First-principles data

1. Sn4Rh5Sr2 [Fmmm]: r²SCAN absorption of a small sphere in water (400 to 700 nm) 23 μm²/μm³, absorption of a small sphere in water (700 to 1350 nm) 5.2 μm²/μm³
2. Nb4GeC3 [P63/mmc]: r²SCAN absorption of a small sphere in water (400 to 700 nm) 13 μm²/μm³, absorption of a small sphere in water (700 to 1350 nm) 3.6 μm²/μm³
3. RhPtSi [F-43m]: r²SCAN absorption of a small sphere in water (400 to 700 nm) 22 μm²/μm³, absorption of a small sphere in water (700 to 1350 nm) 6.1 μm²/μm³
4. BiSr3S4 [I4/mmm]: r2SCAN+rVV10 absorption of a small sphere in water (400 to 700 nm) 15 μm²/μm³, absorption of a small sphere in water (700 to 1350 nm) 24 μm²/μm³
5. Cu6Ba2P5 [I4/mmm]: r²SCAN absorption of a small sphere in water (400 to 700 nm) 22 μm²/μm³, absorption of a small sphere in water (700 to 1350 nm) 13 μm²/μm³
6. Pd3Zr2 [Cmcm]: r²SCAN absorption of a small sphere in water (400 to 700 nm) 13 μm²/μm³, absorption of a small sphere in water (700 to 1350 nm) 8.0 μm²/μm³
7. TaMnGaC [P63mc]: r²SCAN absorption of a small sphere in water (400 to 700 nm) 12 μm²/μm³, absorption of a small sphere in water (700 to 1350 nm) 4.7 μm²/μm³
8. CaV2Ru3 [P4/mmm]: r²SCAN absorption of a small sphere in water (400 to 700 nm) 8.0 μm²/μm³, absorption of a small sphere in water (700 to 1350 nm) 3.0 μm²/μm³